{"compound": "H interstitial close to the Ge(110)/GeO2 interface", "system": "depth 7.7 Å in Ge (interface 1), bonded to 2 Ge in charge state +1 and to 1 Ge in charge state -1", "method": "TASK", "remark": "one site in one model; its depth differs with its charge; the same calculation in HSE06 missed its lab check", "defect level (+1/-1) above EV of germanium [eV]": 0.27}
{"compound": "H interstitial close to the Ge(001)/SiO2 interface", "system": "amorphous SiO2 layer, 2.4 Å away from interface 2, bonded to 1 oxygen when the charge is +1 and to 1 hydrogen when it is -1", "method": "HISS", "remark": "one site in one model; one charge is only metastable; the defect moves or rebonds away from this site; its depth differs with its charge; the same calculation in HSE06 missed its lab check", "defect level (+1/0) above EV of germanium [eV]": 1.17}